Computed values

* CsMo3Se3 (P63/m): GGA-PBE crystallographic density Dx 5.76 g/cm^3, E_coh per atom 4.68 eV atom⁻¹; vs measured: density = 6.15 g/cm³ (X-ray density)